Calculated properties

CsYMnBr6 [P312], K substituting for Cs, 1 in 6 by HSE06 -> theoretical maximum bandgap in the neighbourhood of the Fermi energy 4.776 eV, theoretical HOMO-LUMO energy gap ΔE<sub>HL</sub> 4.776 eV, total magnetic moment per cell 30 μ_B, max. atomic spin moment m<sub>s</sub> 4.662 μ_B
CrHfCN [Cm] by N12 -> theoretical HOMO-LUMO energy gap ΔE<sub>HL</sub> 0.000 eV
Ag<sub>2</sub>HgSiS<sub>3</sub>Se [Cm], (010) slab, t<sub>film</sub> = 7.9 Å by WC -> E<sub>vac</sub> − E<sub>VBM</sub> 5.91 eV
Zn<sub>4</sub>STe<sub>3</sub> [I-42m] by PET-MAD-S 1.6 (machine-learned potential) -> Hill-averaged shear modulus G<sub>H</sub> 25.97 GPa, Young's modulus (Voigt–Reuss–Hill average) 66.79 GPa, C<sub>11</sub> 74.63 GPa, C<sub>12</sub> 40.23 GPa, C<sub>13</sub> 41.08 GPa, C<sub>33</sub> 73.74 GPa
HfGeO<sub>4</sub> [P4/nbm], (100) slab, t<sub>film</sub> = 7.6 Å by PBEsol -> E<sub>vac</sub> − E<sub>VBM</sub> 7.52 eV
UNiGa<sub>5</sub> [P4/mmm], neutral Ni antisite on the Ga site (NiGa) (12-fold site), relative to the pure elements, supercell of 28 atoms by BEEF-vdW (remark: not the ground state; doubtful: it includes the strain energy of another functional's geometry) -> ΔE<sub>f</sub> 0.38 eV
Ta<sub>2</sub>WMo<sub>2</sub>S<sub>10</sub> [Cm], 2D form, 2L by r2SCAN+D3(BJ) -> cleavage energy 0.50 J m-2
hexagonal NbSi<sub>2</sub> by r2SCAN+rVV10 (remark: doubtful: it includes the strain energy of another functional's geometry) -> formation energy -0.55 eV per atom; vs measured: formation enthalpy = -32.1 kcal/mol (298 K)
Ir<sub>2</sub>Ni, film with its surfaces parallel to the (001) planes, around 12 Å thick, {110} surface in the parent cubic setting by PBEsol -> electron work function 4.78 eV
Nb5Te4 [I4/m], Mg substituting for Nb (7-fold site), 1 in 15 by vdW-DF2 -> density of states within about 0.4 eV of the Fermi energy 0.497 states/eV per atom
CaGe2 [P-3m1], Sr substituting for Ca (7-fold site), 1 in 12 by HSE06 -> density of states within about 0.4 eV of the Fermi energy 0.169 states/eV per atom
Nb4B2SnP [P-6m2], neutral Sn interstitial, 32-atom cell, from the pure elements by SevenNet-0 (machine-learned potential) -> ΔE<sub>f</sub> 4.85 eV